Ba3SeO6 [R-3]
functional: GGA-PBEsol
remark: doubtful
hole eff. mass (directional harmonic avg.): 3.791 mₑ

LiAg4Cl5 [I4/m]
functional: GGA-PBEsol
hole eff. mass (directional harmonic avg.): 1.109 mₑ
polycrystalline shear modulus in the Voigt-Reuss-Hill approximation: 9.22 GPa
polycrystalline Young's modulus (Hill): 26.07 GPa
elastic constant C11: 65.92 GPa
elastic constant C12: 42.99 GPa

CdBe5S5Se [#156]
functional: optB86b-vdW
hole eff. mass (directional harmonic avg.): 0.669 mₑ

Ba2PbGeO6 [P21]
functional: vdW-DF2
hole eff. mass (directional harmonic avg.): 4.545 mₑ